Calculations on trigonal Zn8NbHf3 (space group P3m1) with DFT-r2SCAN yield a volume of 16 Å³/atom. Calculations on cubic ordered Mg0.5Zn0.5Pd (space group Fm-3m) with DFT-HSE06 yield a volume of 15 Å³/atom. Calculations on trigonal Bi3CuAg8 (space group P3m1) with DFT-r2SCAN yield a volume of 21 Å³/atom. With DFT-r2SCAN, we obtain for orthorhombic ordered Hf0.5Ti0.5VGe (space group Cmmm) an energy of formation of -0.6 eV/atom. With DFT-PBEsol, we obtain for ZnAl2SnN4 (space group Pm) (+1% biaxial strain in the (001) plane) a volume of 12 Å³/atom. Calculations on BiMoN3 (space group Ama2) with GW (G0W0 from r2SCAN) yield a calculated smallest direct gap of 1.756 eV and a median energy of the optical transitions of 4.322 eV. With SevenNet-l3i5 (machine-learned potential), we obtain for tetragonal CuHfZr (space group P4/nmm) (remark: without LO-TO splitting) a top optical phonon of 186 cm-1. Calculations on orthorhombic La3CP (space group Cmcm) with DFT-PBEsol (remark: without LO-TO splitting) yield a top optical phonon of 360 cm-1. With MACE-MPA-0 (machine-learned potential), we obtain for tetragonal CuSc2O4 (space group I4/mmm) a bulk modulus of 144 GPa. Calculations on ScNiCuAl (space group P-3m1) with DFT-HSE06 yield a calculated band gap of 0.0 eV. With MVS, we obtain for L10 MnRh a net moment of 0.0 μB/atom. With DFT-PBEsol, we obtain for tetragonal Ag2RhSrF8 (space group I-4m2) (at 4 GPa) a volume of 13 Å³/atom. Calculations on trigonal FeRuSrO6 (space group P-31c) (-3% biaxial strain in the (0001) plane) with CHGNet 0.3.0 (machine-learned potential) yield a volume of 13 Å³/atom. Calculations on cubic Ni3FeS4 (space group P-43m) with PET-OMat-S (machine-learned potential) yield a longitudinal speed of sound in a polycrystal of 4.039 km/s, a transverse speed of sound in a polycrystal of 2.082 km/s and an elastic Debye temperature of 270.3 K. Calculations on monoclinic Be2CsI5 (space group C2) with GAM yield a calculated band gap of 3.8 eV. With DFT-r2SCAN, we obtain for orthorhombic SbGaNAs (space group Pmm2) (remark: doubtful) a density of states within about 0.4 eV of the Fermi level of 0.283 states/eV per atom.